Calculated properties

According to DFT (r2SCAN), a (0001)-oriented NbTiB4 surface in P6/mmm (remark: on the Ti side of (0001), next to Ti) has a dissociation barrier of adsorbed NH3 (r2SCAN) of 0.29 eV, a r2SCAN saddle-point energy for NH3 dissociation of -0.76 eV and an energy of dissociatively adsorbed NH3 with adjacent fragments, using the r²SCAN functional of -3.10 eV.

According to DFT (r2SCAN), a (110)-oriented AlFeSi surface in I4mm (remark: on (110), N next to Al, H to Fe) has a dissociation barrier of adsorbed NH3 (r2SCAN) of 1.21 eV, a dissociative adsorption barrier of gas-phase NH3 (r2SCAN) of 0.50 eV and a r2SCAN saddle-point energy for NH3 dissociation of 0.502 eV.

According to DFT (r2SCAN), a (001)-oriented ThCr2Si2-type Co2SrP2 surface in I4/mmm (remark: on (001), N next to Sr, H to P and Sr) has a dissociation barrier of adsorbed NH3 (r2SCAN) of 0.83 eV, a dissociative adsorption barrier of gas-phase NH3 (r2SCAN) of 0.16 eV and a r2SCAN saddle-point energy for NH3 dissociation of 0.158 eV.

At the DFT (r2SCAN) level, the (110) surface of FeCo4Al3 in P4/mmm (remark: on (110), N next to Al and Co, H to Co) shows a dissociation barrier of adsorbed NH3 (r2SCAN) of 1.03 eV, a dissociative adsorption barrier of gas-phase NH3 (r2SCAN) of 0.25 eV, an energy of dissociatively adsorbed NH3 with adjacent fragments, using the r²SCAN functional of -0.74 eV and a r2SCAN saddle-point energy for NH3 dissociation of 0.25 eV.

At the DFT (r2SCAN) level, a (110)-oriented Bi2CoZr4 surface in I4/mcm (remark: on (110), next to Zr) shows a dissociation barrier of adsorbed NH3 (r2SCAN) of 0.44 eV and a r2SCAN saddle-point energy for NH3 dissociation of -0.512 eV.

At the DFT (r2SCAN) level, the (210) surface of ZrMnSi in Pnma (remark: on (210), N next to Mn and Zr, H to Mn) shows a dissociation barrier of adsorbed NH3 (r2SCAN) of 1.22 eV and a r2SCAN saddle-point energy for NH3 dissociation of -0.018 eV.

At the DFT (r2SCAN) level, a (010)-oriented CrB-type NbB surface (remark: on (010), next to Nb) shows a dissociation barrier of adsorbed NH3 (r2SCAN) of 0.50 eV, an energy of dissociatively adsorbed NH3 with adjacent fragments, using the r²SCAN functional of -2.63 eV and a r2SCAN saddle-point energy for NH3 dissociation of -0.658 eV.

At the DFT (r2SCAN) level, a (100)-oriented Sc4Sb3 surface in I-43d (remark: on the second side of (100), next to Sc) shows a dissociation barrier of adsorbed NH3 (r2SCAN) of 0.76 eV, an energy of dissociatively adsorbed NH3 with adjacent fragments, using the r²SCAN functional of -2.07 eV and a r2SCAN saddle-point energy for NH3 dissociation of -0.595 eV.

According to DFT (r2SCAN), a (211)-oriented cubic perovskite FeBaO3 surface (remark: on (211), N next to Fe, H to Ba, Fe and O) has a dissociation barrier of adsorbed NH3 (r2SCAN) of 0.79 eV, a dissociative adsorption barrier of gas-phase NH3 (r2SCAN) of 0.09 eV and a r2SCAN saddle-point energy for NH3 dissociation of 0.094 eV.

At the DFT (r2SCAN) level, a (111)-oriented AuLa4Ge3 surface in Pmm2 (remark: on the La2AuGe side of (111), N next to La, H to Ge and La) shows a dissociation barrier of adsorbed NH3 (r2SCAN) of 0.78 eV, a r2SCAN saddle-point energy for NH3 dissociation of -0.058 eV and an energy of dissociatively adsorbed NH3 with adjacent fragments, using the r²SCAN functional of -1.25 eV.

According to DFT (r2SCAN), the (021) surface of Dy3Co3Zn in Cmcm (remark: on (021), N next to Co and Dy, H to Co) has a dissociation barrier of adsorbed NH3 (r2SCAN) of 0.61 eV and a r2SCAN saddle-point energy for NH3 dissociation of -0.378 eV.

According to DFT (r2SCAN), a (111)-oriented Sc5Ge2 surface in C2/c (remark: on (111), next to Sc) has a dissociation barrier of adsorbed NH3 (r2SCAN) of 0.64 eV, an energy of dissociatively adsorbed NH3 with adjacent fragments, using the r²SCAN functional of -2.57 eV and a r2SCAN saddle-point energy for NH3 dissociation of -0.531 eV.

At the DFT (r2SCAN) level, the (102) surface of InGaBi2 in I-42d (remark: on (102), N next to Ga, H to Bi) shows a dissociation barrier of adsorbed NH3 (r2SCAN) of 1.83 eV, a dissociative adsorption barrier of gas-phase NH3 (r2SCAN) of 0.95 eV, an energy of dissociatively adsorbed NH3 with adjacent fragments, using the r²SCAN functional of 0.44 eV and a r2SCAN saddle-point energy for NH3 dissociation of 0.953 eV.

At the DFT (r2SCAN) level, a (201)-oriented Nd4PbTe3 surface in Cmmm (remark: on (201), N next to Nd, H to Nd and Pb) shows a dissociation barrier of adsorbed NH3 (r2SCAN) of 1.42 eV, a dissociative adsorption barrier of gas-phase NH3 (r2SCAN) of 0.47 eV, an energy of dissociatively adsorbed NH3 with adjacent fragments, using the r²SCAN functional of -0.20 eV and a r2SCAN saddle-point energy for NH3 dissociation of 0.467 eV.

At the DFT (r2SCAN) level, a (101)-oriented Co3Cr3Ta6C2 surface in Imm2 (remark: on the TaCo side of (101), N next to Ta, H to Co and Ta) shows a dissociation barrier of adsorbed NH3 (r2SCAN) of 0.71 eV and a r2SCAN saddle-point energy for NH3 dissociation of -0.689 eV.

According to DFT (r2SCAN), the (010) surface of Sc3Sb2Se in Immm (remark: on (010), N next to Sc, H to Sb and Sc) has a dissociation barrier of adsorbed NH3 (r2SCAN) of 1.69 eV, a dissociative adsorption barrier of gas-phase NH3 (r2SCAN) of 0.61 eV, an energy of dissociatively adsorbed NH3 with adjacent fragments, using the r²SCAN functional of 0.29 eV and a r2SCAN saddle-point energy for NH3 dissociation of 0.609 eV.